Relaxed structures from a DFT study of these cases:
- C on O's site with added F near the interface of amorphous HfO2 on amorphous InGaZnO4
- C on O's site near the interface of amorphous HfO2 on amorphous InGaZnO4

They can include metastable forms and reference structures, such as a clean host or a free molecule. Learned potentials proposed many of the starting structures, and made any amorphous part.

A periodic cell (CGa20Hf40In20O159Zn20, charge -1, net moment 1 μB), relaxed in r2SCAN:
260
Lattice="11 0 0 0 11 0 0 0 26.3517" pbc="T T T"
O 7.873 1.051 0.042
O 6.062 8.403 0.088
In 1.731 9.319 0.232
O 5.182 0.09 0.445
O 4.383 5.719 0.427
Ga 0.874 4.354 0.711
O 3.448 8.274 0.661
In 9.527 2.188 0.885
O 10.373 5.605 0.881
Zn 5.238 2.029 0.987
O 0.231 7.967 1.105
O 7.624 9.794 1.524
Zn 6.996 7.539 1.6
O 7.201 5.467 1.661
In 4.841 9.586 1.817
O 0.745 10.312 1.827
In 1.879 1.059 1.909
In 9.701 9.589 1.853
O 0.752 2.861 1.975
O 1.851 5.388 1.967
Zn 7.275 0.616 2.061
O 3.665 2.161 2.179
In 3.652 6.612 2.216
O 6.644 2.452 2.319
Ga 9.002 5.543 2.253
O 8.814 7.495 2.281
Ga 0.668 6.788 2.471
O 9.263 0.874 2.629
O 9.23 3.686 2.642
Zn 6.191 4.24 2.824
O 5.371 7.775 2.776
O 3.201 10.46 2.819
Zn 2.952 3.786 2.877
O 1.996 7.852 3.122
O 4.52 4.888 3.419
O 5.847 10.892 3.383
O 10.471 5.958 3.639
Ga 1.609 9.636 3.58
Zn 4.216 0.951 3.719
Zn 8.154 2.47 3.832
In 0.106 3.86 3.8
O 10.364 9.321 3.912
O 1.239 0.636 4.086
O 7.679 6.02 4.448
In 9.146 7.641 4.515
In 10.209 0.404 4.596
O 2.005 4.009 4.564
In 5.791 7.228 4.756
Ga 6.846 10.413 4.826
O 3.671 6.802 4.918
O 6.806 3.261 5.047
O 7.311 8.686 4.974
O 8.184 0.7 5.219
O 10.208 2.643 5.208
O 3.746 1.752 5.402
O 2.086 9.451 5.432
In 3.687 4.777 5.531
Ga 7.293 4.851 5.81
Zn 5.464 2.181 6.033
In 2.029 0.648 6.105
Ga 2.989 7.992 6.092
O 5.977 0.123 6.314
O 5.671 5.624 6.288
O 9.939 7.571 6.47
O 10.976 10.77 6.505
O 4.767 8.445 6.677
Zn 0.414 8.84 6.791
Ga 10.64 3.077 6.956
Ga 7.783 0.984 7.078
O 8.359 4.962 7.315
O 0.081 4.796 7.425
O 1.834 7.464 7.407
Ga 4.873 10.116 7.422
O 0.995 1.943 7.641
O 3.289 4.551 7.559
Ga 9.787 6.147 7.573
Zn 5.566 6.946 7.729
O 3.155 10.737 7.726
O 6.498 2.24 7.77
O 9.177 2.213 7.797
Zn 1.743 5.635 8.069
O 8.482 10.615 8.09
In 10.425 0.409 8.468
O 7.2 7.266 8.701
In 7.768 3.608 8.828
O 0.615 9.551 8.876
O 5.732 10.46 8.992
Zn 5.294 1.403 9.103
Zn 1.978 2.225 9.24
Ga 4.144 4.534 9.255
O 4.542 6.413 9.285
In 7.556 9.202 9.267
Ga 2.413 9.992 9.289
O 10.236 6.658 9.351
O 3.887 2.679 9.494
O 3.69 8.898 10.03
O 6.102 4.385 10.055
O 2.395 5.396 10.112
Ga 10.901 8.321 10.089
O 2.219 0.453 10.347
O 10.108 1.001 10.441
O 8.862 3.874 10.629
In 6.329 6.576 10.567
Ga 3.165 7.145 10.56
O 9.28 9.043 10.628
O 6.404 1.444 10.828
Ga 9.572 5.622 10.757
O 1.371 2.725 11.027
O 1.404 7.889 11.091
O 6.511 8.727 11.105
Ga 4.98 9.851 11.159
In 8.345 0.554 11.353
C 5.328 0.785 11.477
Zn 0.698 0.613 11.612
Ga 1.687 4.417 11.646
O 8.166 6.384 11.645
In 3.479 1.885 11.663
Zn 6.78 3.379 11.735
O 10.943 5.145 11.884
O 4.55 6.754 11.909
O 3.463 3.971 12.171
In 9.858 3.188 12.47
In 8.558 8.406 12.551
O 0.282 9.94 12.584
O 7.938 2.144 12.835
O 4.192 9.397 12.803
Ga 4.455 5.247 12.924
Ga 1.046 8.31 12.971
O 8.103 10.474 13.081
O 6.172 4.529 13.202
O 2.58 0.98 13.339
O 10.751 1.523 13.253
O 10.381 7.458 13.368
O 1.991 6.669 13.464
Zn 5.487 8.225 13.491
O 1.143 3.907 13.613
Zn 7.754 5.78 13.746
O 7.193 7.606 13.859
O 9.367 4.581 14.011
Zn 10.223 10.68 13.957
Hf 0.197 5.705 14.145
Zn 3.244 10.308 14.167
Hf 1.402 2.108 14.477
Hf 7.409 0.945 14.618
O 4.24 5.506 14.757
O 1.828 8.839 14.759
O 5.646 2.246 15.071
Hf 2.967 7.12 15.283
O 4.69 8.198 15.332
Hf 5.664 4.224 15.409
O 8.944 10.862 15.429
O 0.658 0.306 15.549
O 8.417 2.346 15.705
O 7.329 5.204 15.723
O 6.083 10.82 15.721
O 1.627 5.64 15.846
O 2.865 2.604 15.853
O 10.18 6.004 15.929
O 0.072 2.787 15.951
O 3.348 10.716 16.071
Hf 9.183 4.246 16.211
Hf 4.51 1.257 16.523
Hf 9.988 1.141 16.582
Hf 1.292 9.726 16.722
Hf 5.824 9.03 16.77
O 7.506 8.05 16.923
O 10.791 8.252 17.136
O 2.39 7.838 17.152
O 5.359 4.256 17.343
Hf 1.754 3.345 17.484
Hf 0.587 6.405 17.46
O 10.877 4.333 17.664
O 10.466 10.593 17.841
O 5.084 7.392 17.912
O 5.838 1.456 18.035
O 8.301 4.592 17.98
Hf 6.741 6.09 18.135
Hf 9.027 8.749 18.137
O 9.319 1.977 18.306
O 3.456 2.265 18.267
O 2.239 10.255 18.356
O 5.094 9.908 18.523
O 2.106 5.135 18.562
O 7.947 10.397 18.568
O 1.013 1.976 18.668
Hf 3.537 8.488 19.01
Hf 5.204 3.204 19.153
O 8.113 7.167 19.186
Hf 9.821 3.776 19.315
O 10.583 6.117 19.328
Hf 9.656 0.42 19.647
Hf 6.299 0.242 19.747
Hf 2.548 0.833 19.681
O 5.839 5.276 19.694
O 1.655 7.763 19.69
O 9.965 8.908 19.98
O 6.835 2.491 20.155
O 4.549 1.266 20.371
Hf 1.383 5.758 20.383
O 0.5 0.159 20.611
O 8.634 4.776 20.555
O 2.991 9.916 20.612
O 0.423 4.027 20.729
O 4.257 7.583 20.652
O 9.68 2.201 20.771
O 4.149 3.826 20.786
O 8.097 0.172 20.926
Hf 9.255 6.696 20.912
Hf 0.784 9.114 21.04
O 2.262 1.987 21.38
O 5.976 9.915 21.437
Hf 4.671 5.713 21.587
Hf 7.521 3.529 21.728
O 0.16 7.019 21.754
O 7.888 7.827 21.844
Hf 0.374 2.23 21.874
O 2.548 5.93 21.991
Hf 4.114 2.328 22.318
O 6.514 5.198 22.278
Hf 4.176 9.218 22.251
Hf 7.896 9.776 22.391
O 2.074 8.686 22.6
O 10.066 9.546 22.563
O 4.021 0.217 22.83
O 6.147 2.411 22.861
O 8.964 5.665 22.866
O 5.089 7.383 23.082
O 4.151 4.286 23.209
O 8.69 2.909 23.26
O 0.606 0.81 23.445
O 0.395 3.396 23.512
Hf 1.525 6.964 23.46
Hf 7.247 6.725 23.551
O 8.513 0.114 24.001
O 7.261 8.758 24.108
O 3.251 2.112 24.28
Hf 9.688 4.423 24.345
Hf 10.393 10.417 24.371
O 6.116 0.299 24.545
O 3.956 9.261 24.5
Hf 7.289 1.998 24.581
O 0.09 6.021 24.605
O 2.952 6.339 24.696
Hf 4.115 0.237 24.859
O 5.888 5.831 24.87
O 0.606 8.626 24.878
Hf 1.197 2.062 25.001
Hf 4.01 4.351 25.178
O 8.476 6.339 25.264
Hf 4.582 7.417 25.319
O 8.245 3.597 25.622
O 5.569 3.048 25.7
Hf 7.264 10.027 25.781
O 10.778 0.816 25.905
O 10.748 3.353 25.913
Hf 10.147 7.274 25.876
O 9.296 9.253 25.9
O 2.262 3.691 26
O 2.371 0.39 26.094
Zn 6.9 4.876 26.217

A periodic cell (CGa20Hf40In20O159Zn20), relaxed in r2SCAN:
260
Lattice="11 0 0 0 11 0 0 0 26.3517" pbc="T T T"
O 7.823 1.06 0.069
O 6.011 8.428 0.118
In 1.681 9.348 0.242
O 4.346 5.745 0.44
O 5.143 0.113 0.465
Ga 0.844 4.376 0.716
O 3.398 8.302 0.671
In 9.47 2.212 0.878
O 10.348 5.638 0.912
Zn 5.185 2.046 0.984
O 0.176 8.002 1.122
Zn 6.959 7.563 1.61
O 7.594 9.81 1.553
O 7.161 5.49 1.683
In 4.799 9.604 1.822
In 1.838 1.084 1.904
In 9.664 9.592 1.873
O 0.695 10.344 1.858
O 0.73 2.892 1.996
O 1.819 5.418 1.972
Zn 7.217 0.627 2.075
O 3.624 2.182 2.197
In 3.605 6.653 2.207
O 6.586 2.468 2.323
Ga 8.963 5.565 2.275
O 8.769 7.51 2.326
Ga 0.619 6.806 2.474
O 9.194 0.943 2.689
O 9.196 3.716 2.657
Zn 2.896 3.816 2.849
Zn 6.133 4.255 2.813
O 5.333 7.797 2.787
O 3.159 10.488 2.821
O 1.939 7.879 3.135
O 4.471 4.915 3.43
O 5.811 10.908 3.439
Ga 1.58 9.667 3.595
Zn 4.168 0.969 3.722
O 10.442 5.974 3.665
Zn 8.111 2.477 3.807
In 0.06 3.87 3.815
O 10.308 9.349 3.946
O 1.198 0.665 4.128
O 7.655 6.019 4.478
In 9.11 7.65 4.536
In 10.172 0.427 4.633
O 1.967 4.017 4.554
In 5.765 7.228 4.75
O 3.642 6.878 4.912
Ga 6.801 10.405 4.877
O 6.764 3.254 5.025
O 7.269 8.68 5.007
O 10.17 2.671 5.247
O 8.159 0.66 5.291
O 3.728 1.737 5.428
O 2.084 9.505 5.442
In 3.619 4.859 5.485
Ga 7.248 4.829 5.819
Zn 5.452 2.147 6.018
In 2.005 0.655 6.144
Ga 2.978 8.049 6.12
O 5.632 5.627 6.268
O 5.976 0.085 6.414
O 9.869 7.592 6.503
O 10.944 10.767 6.554
O 4.747 8.463 6.71
Zn 0.367 8.852 6.808
Ga 10.578 3.111 6.997
Ga 7.75 0.936 7.135
O 8.352 4.871 7.29
O 1.77 7.529 7.393
O 3.211 4.688 7.477
O 10.998 4.834 7.469
Ga 4.864 10.106 7.534
Ga 9.663 6.176 7.613
O 0.94 1.96 7.669
O 6.492 2.263 7.703
Zn 5.592 6.957 7.714
O 9.149 2.176 7.831
O 3.152 10.758 7.769
Zn 1.651 5.702 8.069
O 8.468 10.614 8.202
In 10.406 0.452 8.517
O 7.317 7.139 8.595
In 7.762 3.57 8.882
O 0.616 9.643 8.977
Ga 4.112 4.62 9.136
O 5.766 10.176 9.1
In 7.637 9.049 9.24
Zn 5.432 1.773 9.254
Zn 1.903 2.331 9.294
O 4.516 6.514 9.251
O 10.243 6.75 9.344
O 3.76 2.807 9.396
Ga 2.412 10.082 9.351
O 6.037 4.463 9.697
O 2.386 5.415 10.055
O 3.623 8.925 10.065
Ga 10.924 8.375 10.157
O 2.281 0.579 10.393
O 9.087 3.893 10.43
O 10.086 0.954 10.525
In 6.37 6.417 10.508
Ga 3.161 7.143 10.539
Ga 9.694 5.615 10.728
O 9.277 9.063 10.715
O 0.965 2.835 10.923
Ga 5.185 9.689 10.95
C 5.858 1.407 11.092
O 1.41 7.849 11.107
O 6.598 8.469 11.053
O 6.43 0.137 11.428
In 8.519 0.207 11.546
Zn 0.781 0.61 11.641
In 3.776 1.711 11.633
Ga 1.72 4.369 11.566
O 8.227 6.283 11.586
O 0.046 5.232 11.882
O 4.532 6.682 11.884
O 3.49 3.839 12.013
Zn 6.559 2.828 12.201
In 10.016 3.047 12.226
O 0.405 9.92 12.568
In 8.61 8.232 12.668
O 4.467 9.569 12.668
O 8.194 1.918 12.892
Ga 4.421 5.134 12.851
Ga 1.1 8.278 12.996
O 6.146 4.418 13.14
O 2.829 0.941 13.324
O 10.968 1.502 13.275
O 10.447 7.426 13.391
Zn 5.496 8.117 13.358
O 8.437 10.249 13.354
O 1.327 3.903 13.52
O 2.031 6.661 13.493
Zn 7.784 5.566 13.572
O 7.152 7.38 13.8
O 9.459 4.451 13.883
Hf 0.245 5.602 14.079
Zn 10.499 10.661 14.071
Zn 3.399 10.22 14.157
Hf 1.626 2.129 14.404
O 4.216 5.434 14.672
Hf 7.761 0.84 14.768
O 1.912 8.844 14.765
O 5.901 2.216 15.076
O 4.693 8.131 15.192
Hf 2.983 7.049 15.296
Hf 5.621 4.174 15.396
O 0.946 0.295 15.618
O 7.325 5.096 15.565
O 9.32 10.898 15.614
O 8.725 2.323 15.793
O 3.153 2.651 15.777
O 10.207 5.972 15.836
O 6.404 10.801 15.814
O 0.418 2.819 15.884
O 1.665 5.514 15.868
O 3.829 10.573 16.047
Hf 9.12 4.293 16.151
Hf 4.696 1.268 16.492
Hf 5.687 9.082 16.694
Hf 10.349 1.266 16.752
Hf 1.202 9.615 16.765
O 7.394 8.093 16.951
O 2.302 7.779 17.135
O 10.701 8.192 17.131
O 5.398 4.299 17.344
Hf 1.861 3.393 17.37
Hf 0.532 6.337 17.418
O 10.829 4.265 17.625
O 4.959 7.39 17.844
O 8.255 4.673 17.93
O 10.524 10.556 17.933
O 5.884 1.475 18.071
Hf 8.957 8.772 18.13
Hf 6.662 6.152 18.15
O 1.048 1.849 18.346
O 3.48 2.313 18.262
O 2.308 10.225 18.264
O 9.346 1.968 18.38
O 2.066 5.147 18.547
O 5.115 9.878 18.566
O 7.954 10.426 18.644
Hf 3.505 8.481 19.003
Hf 5.203 3.234 19.165
O 8.053 7.205 19.193
Hf 9.759 3.82 19.305
O 10.543 6.091 19.301
Hf 2.533 0.833 19.608
Hf 9.581 0.424 19.694
O 5.768 5.346 19.704
O 1.62 7.781 19.698
Hf 6.261 0.218 19.773
O 9.921 8.849 20.002
O 6.821 2.552 20.18
O 4.53 1.271 20.358
Hf 1.34 5.762 20.362
O 8.577 4.824 20.541
O 0.467 0.188 20.582
O 2.938 9.943 20.591
O 0.412 3.994 20.659
O 4.217 7.608 20.665
O 9.625 2.237 20.824
O 4.132 3.837 20.789
Hf 9.218 6.744 20.891
O 8.033 0.201 20.994
Hf 0.745 9.129 21.031
O 2.232 1.994 21.304
O 5.933 9.906 21.468
Hf 4.63 5.727 21.593
Hf 7.521 3.553 21.757
O 0.12 7.008 21.75
Hf 0.353 2.234 21.862
O 7.855 7.835 21.874
O 2.502 5.928 21.981
Hf 4.124 9.227 22.246
Hf 4.078 2.334 22.3
O 6.468 5.208 22.287
Hf 7.842 9.785 22.43
O 2.025 8.691 22.594
O 10.024 9.571 22.57
O 3.976 0.23 22.826
O 6.108 2.429 22.871
O 8.913 5.638 22.874
O 5.042 7.394 23.094
O 4.103 4.293 23.211
O 8.643 2.907 23.319
O 0.575 0.821 23.449
Hf 1.487 6.962 23.444
O 0.355 3.407 23.505
Hf 7.208 6.723 23.554
O 8.465 0.105 24.042
O 7.208 8.752 24.141
O 3.197 2.12 24.269
Hf 9.648 4.431 24.36
Hf 10.357 10.432 24.376
O 3.905 9.278 24.505
O 6.071 0.306 24.558
Hf 7.225 2.019 24.604
O 0.055 6.035 24.611
O 2.916 6.354 24.7
Hf 4.071 0.253 24.853
O 5.846 5.842 24.883
O 0.566 8.647 24.889
Hf 1.158 2.085 24.997
Hf 3.974 4.374 25.176
O 8.445 6.344 25.279
Hf 4.542 7.439 25.316
O 5.523 3.057 25.7
O 8.213 3.604 25.676
Hf 7.232 10.04 25.794
O 10.736 0.842 25.917
O 10.72 3.379 25.928
Hf 10.115 7.291 25.877
O 9.258 9.263 25.922
O 2.236 3.702 26.015
O 2.333 0.409 26.112
Zn 6.883 4.914 26.227

A periodic cell (CGa20Hf40In20O159Zn20), relaxed in r2SCAN:
260
Lattice="11 0 0 0 11 0 0 0 26.3517" pbc="T T T"
O 7.887 1.105 0.078
O 6.045 8.435 0.097
In 1.712 9.348 0.227
O 4.369 5.737 0.444
O 5.199 0.115 0.484
Ga 0.842 4.354 0.704
O 3.43 8.309 0.672
In 9.598 2.122 0.925
O 10.365 5.616 0.895
Zn 5.231 2.041 0.993
O 0.192 7.987 1.128
O 7.626 9.8 1.536
O 7.196 5.461 1.617
Zn 6.982 7.533 1.566
In 4.851 9.595 1.833
In 1.903 1.058 1.924
In 9.696 9.572 1.87
O 0.757 10.312 1.867
O 0.709 2.835 1.969
O 1.828 5.375 1.977
Zn 7.267 0.623 2.079
O 3.661 2.184 2.217
Ga 8.985 5.52 2.246
In 3.616 6.646 2.184
O 8.769 7.465 2.329
O 6.563 2.438 2.447
Ga 0.636 6.782 2.472
O 9.252 0.855 2.665
O 9.191 3.669 2.672
Zn 6.122 4.274 2.693
O 5.359 7.759 2.773
Zn 2.948 3.827 2.856
O 3.226 10.477 2.86
O 1.982 7.833 3.129
O 5.861 10.873 3.434
O 4.521 4.918 3.452
O 10.456 5.935 3.648
Ga 1.641 9.629 3.581
Zn 4.268 0.994 3.744
In 0.086 3.842 3.795
Zn 8.083 2.478 3.878
O 10.32 9.294 3.933
O 1.238 0.62 4.112
O 7.651 5.939 4.494
In 9.104 7.606 4.518
In 10.199 0.377 4.603
O 1.996 3.988 4.55
In 5.776 7.138 4.726
Ga 6.824 10.357 4.885
O 3.671 6.818 4.977
O 7.257 8.617 5.011
O 10.225 2.604 5.205
O 8.183 0.619 5.253
O 6.856 3.118 5.283
O 2.078 9.428 5.442
O 3.772 1.741 5.456
In 3.637 4.784 5.538
Ga 7.257 4.787 5.872
In 2.038 0.607 6.102
Zn 5.432 2.112 6.247
Ga 3.015 8.016 6.159
O 5.627 5.564 6.308
O 5.994 0.073 6.406
O 9.919 7.524 6.46
O 10.965 10.738 6.513
O 4.757 8.459 6.788
Zn 0.395 8.803 6.757
Ga 10.678 3.014 6.945
Ga 7.787 0.943 7.094
O 0.069 4.752 7.351
O 8.331 4.925 7.373
O 1.812 7.43 7.406
O 3.208 4.448 7.539
O 1.03 1.892 7.635
Ga 9.776 6.094 7.551
Ga 4.877 10.134 7.551
Zn 5.569 6.921 7.731
O 3.134 10.701 7.725
O 9.211 2.152 7.769
O 6.536 2.142 7.929
Zn 1.696 5.604 8.063
O 8.474 10.546 8.078
In 10.418 0.354 8.476
O 7.205 7.231 8.688
In 7.871 3.514 8.88
O 0.628 9.523 8.851
Zn 2.139 2.123 9.161
Ga 4.068 4.458 9.229
O 5.701 10.427 9.154
O 4.596 6.258 9.272
O 10.319 6.606 9.292
In 7.588 9.148 9.286
Ga 2.411 9.929 9.283
O 4.051 2.612 9.496
Zn 5.78 1.41 9.673
O 3.704 8.777 9.908
Ga 10.95 8.268 10.048
O 6.275 4.313 10.114
O 2.374 5.346 10.053
O 2.31 0.393 10.345
O 10.072 0.92 10.421
O 9.147 3.874 10.469
Ga 3.17 7.063 10.539
In 6.373 6.493 10.569
O 9.319 8.913 10.551
Ga 9.658 5.638 10.739
O 1.468 2.683 10.932
O 1.443 7.854 11.047
In 8.109 0.71 11.141
O 6.527 8.627 11.085
Ga 4.968 9.691 11.062
Zn 0.694 0.643 11.535
In 3.512 1.899 11.61
Ga 1.699 4.36 11.635
O 8.22 6.334 11.626
C 5.35 0.558 11.833
Zn 6.69 3.453 11.811
O 4.558 6.718 11.849
O 0.009 5.163 11.884
O 3.517 3.996 12.092
In 9.833 3.212 12.441
In 8.609 8.444 12.501
O 0.385 9.965 12.527
O 7.906 2.254 12.695
O 4.104 9.288 12.72
Ga 1.097 8.331 12.945
O 8.294 10.555 12.883
O 5.798 0.598 13.007
Ga 4.397 5.289 12.963
O 10.8 1.578 13.174
O 6.142 4.62 13.241
O 2.675 1.04 13.331
O 10.424 7.475 13.315
O 2.041 6.696 13.445
Zn 5.499 8.261 13.483
O 1.214 3.916 13.587
Zn 7.784 5.838 13.762
O 7.227 7.672 13.804
Zn 10.168 10.742 13.776
O 9.392 4.61 13.968
Hf 0.236 5.718 14.117
Zn 3.259 10.312 14.117
Hf 7.323 0.937 14.52
Hf 1.421 2.102 14.468
O 1.835 8.861 14.75
O 4.22 5.536 14.785
O 5.619 2.314 15.141
Hf 2.979 7.175 15.294
O 4.721 8.241 15.317
O 8.899 10.875 15.306
Hf 5.672 4.274 15.435
O 0.639 0.33 15.497
O 8.387 2.374 15.592
O 7.354 5.24 15.696
O 1.633 5.687 15.822
O 6.094 10.865 15.765
O 2.844 2.616 15.869
O 0.042 2.802 15.907
O 10.184 6.01 15.889
O 3.341 10.741 16.028
Hf 9.186 4.245 16.18
Hf 9.929 1.141 16.476
Hf 4.504 1.276 16.537
Hf 1.286 9.77 16.696
Hf 5.839 9.065 16.785
O 7.505 8.055 16.919
O 10.79 8.273 17.114
O 2.391 7.881 17.152
O 5.389 4.347 17.375
Hf 0.574 6.425 17.428
Hf 1.743 3.362 17.486
O 10.878 4.356 17.637
O 10.451 10.624 17.776
O 5.081 7.436 17.916
O 8.304 4.619 17.958
O 5.84 1.506 18.054
Hf 6.736 6.121 18.142
Hf 9.03 8.77 18.121
O 9.318 2.006 18.225
O 3.459 2.303 18.274
O 2.233 10.307 18.339
O 2.099 5.159 18.549
O 5.082 9.958 18.522
O 7.937 10.416 18.536
O 1.012 2.024 18.706
Hf 3.527 8.531 19.006
Hf 5.205 3.246 19.159
O 8.116 7.201 19.19
Hf 9.812 3.794 19.279
O 10.583 6.149 19.309
Hf 9.665 0.454 19.587
Hf 6.302 0.281 19.737
Hf 2.547 0.87 19.686
O 5.84 5.327 19.72
O 1.658 7.799 19.698
O 9.973 8.953 19.958
O 6.833 2.539 20.173
O 4.551 1.302 20.386
Hf 1.374 5.783 20.364
O 8.636 4.803 20.536
O 0.494 0.19 20.602
O 2.981 9.954 20.613
O 9.691 2.218 20.703
O 0.405 4.062 20.738
O 4.256 7.63 20.655
O 4.146 3.86 20.792
O 8.113 0.188 20.894
Hf 9.252 6.716 20.895
Hf 0.78 9.147 21.031
O 2.257 2.014 21.4
O 5.978 9.954 21.443
Hf 4.666 5.753 21.58
Hf 7.522 3.586 21.73
O 0.148 7.044 21.749
Hf 0.358 2.254 21.853
O 7.897 7.854 21.852
O 2.542 5.958 21.98
Hf 4.171 9.254 22.246
Hf 4.115 2.362 22.319
O 6.499 5.241 22.291
Hf 7.894 9.805 22.371
O 2.068 8.712 22.603
O 10.062 9.568 22.566
O 4.028 0.253 22.845
O 6.162 2.457 22.892
O 8.939 5.664 22.866
O 5.074 7.427 23.088
O 8.755 2.883 23.186
O 4.141 4.311 23.215
O 0.596 0.831 23.45
Hf 1.52 6.982 23.439
O 0.42 3.411 23.514
Hf 7.237 6.765 23.557
O 8.512 0.154 24.01
O 7.247 8.809 24.106
O 3.255 2.143 24.304
Hf 9.706 4.421 24.292
Hf 10.394 10.428 24.363
Hf 7.349 1.999 24.54
O 3.947 9.298 24.512
O 6.119 0.341 24.583
O 0.083 6.035 24.598
O 2.936 6.367 24.707
Hf 4.125 0.269 24.869
O 5.863 5.879 24.87
O 0.601 8.647 24.885
Hf 1.199 2.075 24.995
Hf 3.987 4.372 25.179
O 8.455 6.428 25.27
Hf 4.561 7.452 25.306
O 8.21 3.656 25.497
O 5.549 3.112 25.764
Hf 7.268 10.05 25.79
O 10.812 0.799 25.927
O 10.711 3.345 25.916
Hf 10.143 7.289 25.863
O 9.295 9.281 25.909
O 2.239 3.709 26.012
O 2.391 0.41 26.128
Zn 6.865 4.864 26.169
